{"compound": "Cl-terminated Si0.5Ge0.5(100)-(2×1) (one Cl per dimer atom)", "system": "surface Si atom (bonded to 2 Si and Ge, and to O of the adsorbate; 3.4 Å below the adsorbate-free surface's top heavy atom) beside reacted N2O (split into N2 (with no bond to the surface) and O (on Si)), at a coverage of 0.82/nm²", "method": "PBEsol ΔSCF on r2SCAN+rVV10 geometries", "remark": "one random arrangement of the alloy; other products may be lower", "BE(Si 2p3/2) relative to E_vac of the surface prior to adsorption (single-line experimental calibration) [eV]": 106.01, "binding energy offset of the silicon 2p3/2 photoemission peak from the substrate's own peak [eV]": 0.65}